DFT results

| crystal | symmetry | method | calculated band gap [eV] |
|---|---|---|---|
| Pb4SO3 | Pm | r²SCAN+rVV10 | 2.02 |